{"compound": "KVCl₃", "space_group": "P6₃/mmc", "method": "r²SCAN+U+rVV10", "E_form [eV per atom]": -1.89, "experiment": "KVCl3 (phase not stated): formation enthalpy -235.1 kcal/mol, or -2.039 eV/atom"}
{"compound": "Li₈N₂Se", "space_group": "I4₁md", "method": "r2SCAN", "E_form [eV per atom]": -0.72}